r2SCAN meta-GGA gives In-site-doped In<sub>2</sub>O<sub>3</sub> (Ia-3) with [Mo]/([Mo] + [In]) = 1.56% (4.8×10²⁰ cm⁻³) (q = 0 dopants repeated periodically, site bonded to 6 O, r2SCAN lattice constants of the undoped host, site point group -3) (remark: the same calculation in HSE06 missed its lab check; another form is close in energy, and other methods may prefer it; dopant states pin the Fermi level, so the carrier count is an estimate) a relative shift in the optical (conductivity) effective mass caused by the spin–orbit interaction (undoped host, rigid-band model, matched electron concentration) of 0.0 %.
HSE06 hybrid DFT gives a tungsten interstitial defect in ZB gallium arsenide (charge +2, spin 1, about C3v symmetry, nucleus: As with 4 Ga at 2.38 to 2.47 Å, 5.07 Å from the atom with the most spin, mean of 3 alike) a C<sub>Q</sub>(⁷⁵As) of 60.4 MHz, an asymmetry of the EFG tensor of 0.07, a Voronoi spin population of the atom of 0.017 electrons, a s-projected spin magnetization within the atom's PAW sphere of 0.002 electrons and an atomic p spin population ρ<sub>p</sub> (PAW sphere) of 0.010 electrons.
DLPNO-CCSD(T)/CBS//B3LYP-D4 plus ωB97M-V/SMD solvation gives the process SiH<sub>2</sub>F(SiH<sub>3</sub>) + NH<sub>2</sub>OH → SiH<sub>2</sub>F(ONH<sub>2</sub>) + SiH<sub>4</sub> in the aqueous phase (non-ionized species at 1 mol·L⁻¹ in pure water, solvent not modeled explicitly) (remark: checked against only a few measurements) a ΔG of reaction (25 °C) of -104.2 kJ/mol.
HSE06 hybrid DFT predicts that an iron dopant on a gallium site neighboring a hafnium dopant on a gallium site in β-gallium oxide (C2/m, no. 12) (charge +1, spin 5/2, on the Ga site with 6 O at a mean 2.00 Å and the Ga site with 6 O at a mean 2.00 Å, about C1 symmetry, nucleus: O with 3 Ga at 1.87 to 2.09 Å and 1 Fe at 2.05 Å, 2.05 Å from the atom with the most spin) has an atomic p spin population ρ<sub>p</sub> (PAW sphere) of 0.071 electrons.
r2SCAN meta-GGA gives a magnesium dopant on a gallium site neighboring a silicon dopant on a gallium site in cubic gallium phosphide (charge 0, Cs symmetry, local vibrational mode: the highest of 4 found about its light atoms, mainly a stretch of P-Si) a KE(defect Si)/KE(mode) of 0.57, a fractional contribution to the mode kinetic energy from a P neighbour 2.24 Å away from the Si of the defect of 0.30, a fractional contribution to the mode kinetic energy from a P neighbour 2.28 Å away from the Si of the defect of 0.07 and an angle between ⟨111⟩ and the displacement of the defect Si atom of 11 deg.
r2SCAN+rVV10 predicts that one N2 molecule in borosilicate glass with four B to 15 Si (modelled as Si30B8O72) (at one cell's lowest site, centred 3.52 Å from the nearest atom of the undisturbed glass, closest contact N to O 3.24 Å, at rest) (remark: the glass is a bond-switching model) has a highest harmonic eigenfrequency of the guest with the glass immobilised of 2490 cm-1, a harmonic vibrational frequency of the guest's 2nd highest mode with the glass atoms frozen of 100 cm-1, a 3rd highest harmonic frequency of the guest (host atoms fixed) of 80 cm-1, a 4th highest guest harmonic frequency in the frozen-host approximation of 70 cm-1 and a 5th highest guest harmonic frequency in the frozen-host approximation of 50 cm-1.
PBEsol ΔSCF on r2SCAN+rVV10 geometries gives a surface F atom (bonded to H and Al; level with the adsorbate-free surface's top heavy atom) beside intact adsorbed HF on F-covered AlN(0001) (3 F per 4 topmost Al) (surface concentration Γ = 1.00 nm⁻²) (remark: its lab check passed, but had no case like this; the slab has an unscreened polarization field; partly dissociated, with a bond stretched by over 18%; the slab's own field lowers the top's lines by roughly 0.55 eV against the substrate's; a bond of the surface opens) a F 1s binding energy (referenced to the vacuum level of the adsorbate-free surface, calibrated to one measured line) of 693.03 eV.
HISS predicts that a Si vacancy near the interface of SiO2 on Si0.75Ge0.25(110) strained to Si (0.8 Å into the Si0.75Ge0.25 from interface 2, at a site bonded to 1 O + 3 Si, Fermi level at the VBM of Si0.75Ge0.25, against Si) (remark: one site in one model; includes a wider rearrangement of the stack; its rebonding leaves an atom further out short of a bond; not converged with the cell's size; not checked against measurements) has a formation energy for a defect charge of +2 of 3.71 eV.
r2SCAN meta-GGA predicts that wurtzite CdS (P63mc) with Cl on 6.25% of the S sites (1.2×10²¹ cm⁻³) (periodic array of neutral dopants, at the undoped r2SCAN+rVV10 lattice, no spin-orbit coupling) (remark: not checked against measurements) has a Fermi level position with respect to the conduction band edge (E<sub>F</sub> − E<sub>c</sub>) of 1.303 eV.
r2SCAN on HSE06 geometries gives Cd on Ge's site in rutile GeO2 (P42/mnm) (charge -1, spin 1/2, about D2h symmetry, nucleus: O with 3 Ge at 1.87 to 1.90 Å, 4.46 Å from the atom with the most spin, mean of 8 alike) a nuclear quadrupole coupling constant of ¹⁷O of 7.74 MHz and a Voronoi spin population of the atom of 0.015 electrons.
harmonic transition-state theory on r2SCAN+rVV10//rev-vdW-DF2 gives the surface reaction Ir(hfac)(CO)<sub>2</sub>* -> Ir(hfac)(CO)* + CO* over the (111) facet of Ir precovered with 23.0 B per nm² (1.61 nm² cell, hfac: hexafluoroacetylacetonate) (remark: the same calculation in rev-vdW-DF2 missed its lab check on clean surfaces' barriers; the surface itself rearranges; the layer rearranges into a higher form than its reference, and a lower one may exist; the layer has a lower arrangement that the search missed; the search may have missed a lower arrangement of the layer; may be too fast, as any rise to the separated fragments isn't counted) a decadic logarithm of the forward rate coefficient in s⁻¹ at 200 °C of 4.3, a decadic logarithm of the forward rate coefficient in s⁻¹ at 300 °C of 6.0 and a decadic logarithm of the forward rate coefficient in s⁻¹ at 400 °C of 7.2.
DFT (PBEsol) predicts that a lone aluminum adatom on the bare (-111) facet of monoclinic-phase HfO<sub>2</sub> (remark: the same calculation in r2SCAN+rVV10 missed its lab check on metal adatoms) has an adatom binding energy relative to the free atom (negative = bound) of -2.489 eV.
DD-r2SCAN predicts that an aluminum dopant on a silicon site neighboring a carbon dopant on a silicon site in α-quartz silica (global-minimum configuration found for each charge state) (remark: the supercell may bias an open shell's anisotropy; not checked against measurements) has a lowest principal elastic dipole moment at charge +1 and E<sub>F</sub> = E<sub>v</sub> (positive sign: defect expands the lattice) of -5.8 eV, a middle eigenvalue of the elastic dipole tensor, charge state +1, E<sub>F</sub> at the valence band maximum (positive for lattice expansion) of -3.8 eV and a largest principal value of the elastic dipole tensor in charge state +1 with the Fermi level at the VBM (positive for lattice expansion) of 7.8 eV.
DD-PBE0 on HSE06 geometries gives a boron dopant on a silicon site neighboring a sulfur dopant on a carbon site in 4H-silicon carbide (4H polytype, charge 0, spin 1/2, on the hexagonal site of C and the hexagonal site of Si, about Cs symmetry, nucleus: Si with 4 C at 1.88 to 1.90 Å, 2.83 Å from the atom with the most spin) (remark: the cell is far too small for this state; sensitive to the k-mesh; the isotropic part lacks core polarization) an A<sub>iso</sub>(²⁹Si) of 4.20 MHz and a silicon-29 dipolar hyperfine coupling constant (A∥ − A<sub>iso</sub>)/2 of -1.97 MHz.
optB88-vdW//rev-vdW-DF2 gives the reaction O2* → 2 O* on Si-terminated ZrSi2(021) (axes c < a < b) (remark: the same calculation in rev-vdW-DF2 missed its lab check; it probably has a faster way to split; the saddle is mainly another motion than the bond's breaking) an energy barrier for the surface reaction from the adsorbed initial state of 0.07 eV and an E<sub>TS</sub> relative to the gas-phase reactant of -2.92 eV.
r2SCAN meta-GGA gives Au at the symmetric Σ17 [001] tilt grain boundary with (530) boundary plane in bcc Mo (solute swapped for a Mo atom 3.0 Å from the plane of the boundary, one per 0.87 nm² of boundary area) (remark: this method missed its lab check) an E<sub>seg</sub> relative to a substitutional site in bulk Mo (negative if bound) of -0.89 eV.
HSE06 on r2SCAN geometries gives an O atom (bonded to 1 In, 1 Ga and 1 Zn; 3.18 Å from the defect) at interstitial H (charge +1; as a hydroxyl; nearest metals Ga at 2.4 Å, In at 2.7 Å, Ga at 3.0 Å, Zn at 3.1 Å and Ga at 3.4 Å) in non-crystalline In–Ga–Zn oxide with [In]:[Ga]:[Zn] = 1:4:1 (remark: such values missed their lab check; a learned potential made the glass) a ¹⁷O quadrupole coupling C_Q (eQV_zz/h) of 5.88 MHz.
PBE0-D3(BJ)/SMD//B3LYP-D4 with no outer waters and a literature proton hydration energy predicts that the aqueous equilibrium [Co(C2HO4)(H2O)5]²⁺ ⇌ [Co(C2O4)(H2O)4]⁺ + H2O + H⁺ (ligand, in any protonation state: oxalate) (remark: the same calculation in ωB97M-V/SMD missed its lab check; the method's mean absolute error on like measurements is 4.1 log units) has a negative base-10 logarithm of the acid dissociation constant at 25 °C of -10.9.
r2SCAN with HSE06 band edges gives interstitial Ta in MgZn7Se8 (F-43m) (an ordered alloy) (remark: a lower state may be missing; spin-orbit coupling matters here, and is left out; less sure for a partly filled d or f shell; an unsure finite-size correction; the host's gap may be too narrow) an ε(2+/3+) − E<sub>v</sub> of 0.46 eV and an E<sub>c</sub> − ε(2+/3+) of 2.04 eV.
r2SCAN meta-GGA gives an O vacancy (charge +2) in non-crystalline In–Ga–Zn oxide with [In]:[Ga]:[Zn] = 4:1:1 (remark: not checked against measurements; a learned potential made the glass; with the core hole its sign may differ; some sites include a lasting rearrangement of the glass) a site-to-site 1σ variation in the initial-state O 1s CLS for 31 sites, each an average over O within 4 Å of the defect, relative to the same atoms without the defect of 0.13 eV.
detailed balance with unit sticking on RPBE//rev-vdW-DF2 predicts that Cu(Me-amd) adsorbed on Al/Cu-terminated η2-CuAl(001) (axes b < c < a) (Me-amd: N,N'-dimethylacetamidinate) (remark: the same calculation in rev-vdW-DF2 missed its lab check on binding energies) has a log10 of the rate constant for desorption in s⁻¹ at 200 °C of -11.8, a log10 of the rate constant for desorption in s⁻¹ at 300 °C of -6.3 and a log10 of the rate constant for desorption in s⁻¹ at 400 °C of -2.4.
r2SCAN+rVV10 on rescaled r2SCAN geometries gives one Br atom captured by the Sc monovacancy in scandium trialuminide (Pm-3m, no. 221) (Br coordinated by 12 Al, vacancy formation energy included, Br referenced to Br<sub>2</sub> gas and removed Sc to elemental Sc) (remark: not checked against measurements) a solution energy without ZPE correction of 4.17 eV and an energy of solution corrected for zero-point vibrations using r2SCAN frequencies of 4.18 eV.
r2SCAN meta-GGA predicts that an O atom (bonded to 1 In and 2 Ga; 2.48 Å from the defect) at an O vacancy (charge +2; the missing O was bonded to 2 In, 1 Ga and 1 Zn; nearest metals In at 2.0 Å, Zn at 2.0 Å, In at 2.4 Å, Ga at 2.6 Å and Ga at 3.6 Å) in non-crystalline In–Ga–Zn oxide with [In]:[Ga]:[Zn] = 2:3:1 (remark: not checked against measurements; a learned potential made the glass; without the cell's charged background, about 0.2 eV higher per unit of positive charge; with the core hole its sign may differ) has an initial-state ΔBE(O 1s) vs. the O mean in the defect-free film of 0.05 eV and a change in the atom's initial-state O 1s binding energy on introducing the defect of 0.27 eV.
PBEsol ΔSCF on HSE06 geometries gives a Ga atom (bonded to 3 N at 1.93 to 1.94 Å; 2.0 Å from the defect's centre; 1.6 Å into the Al0.25Ga0.75N from the interface at the Ga face (0001) of GaN) at an N vacancy (charge +1; 1.0 Å into the Al0.25Ga0.75N from the interface at the Ga face (0001) of GaN) in a stack of pseudomorphic Al0.25Ga0.75N on GaN(0001) (remark: atoms' shifts narrowly missed their lab check; one small model of the interface; the alloy is an ordered stand-in; includes this model's interface dipole) a Ga 2p core-level shift relative to the mean binding energy inside defect-free GaN of 0.64 eV, an initial-state component of the Ga 2p binding-energy shift, referenced to the average peak position inside the pristine GaN of 1.01 eV and a screening contribution to the Ga 2p core-level shift, referenced to the average inside the GaN without the defect of -0.37 eV.